First-principles data

elementary step Si<sub>2</sub>H<sub>6</sub>_ad → 2 SiH<sub>3</sub>_ad on Mo(110) with a Br precoverage of 3.6 × 10¹⁴ atoms/cm², surface cell area 1.12 nm² by r2SCAN+rVV10//rev-vdW-DF2 (remark: the same calculation in rev-vdW-DF2 missed its lab check on clean surfaces' barriers; only an estimate, as no saddle converged; further bonds break past the saddle; the top lies below the separated reactants or products) -> transition-state energy referenced to the vapour-phase reactant -2.29 eV
splitting of adsorbed SiH<sub>3</sub>N(C(CH<sub>3</sub>)(NCH<sub>3</sub>))(CH<sub>3</sub>) into surface-bound SiH<sub>3</sub> and N,N'-dimethylacetamidinate fragments on the (10-11) face of ruthenium, Me-amd: N,N'-dimethylacetamidinate by r2SCAN+rVV10//rev-vdW-DF2 (remark: the same calculation in rev-vdW-DF2 missed its lab check; it probably has a faster way to split; only an estimate, as no saddle converged; a reactant or product has no intact minimum) -> transition-state energy referenced to the vapour-phase reactant -0.68 eV